* orthorhombic AgCuNa4Cl6 (Cmmm): DFT (r2SCAN) (remark: doubtful: the cell and its end members may not have kept one structure) mixing energy relative to Na2AgCl3 and Na2CuCl3 in the I4/mmm structure 0.873 meV/atom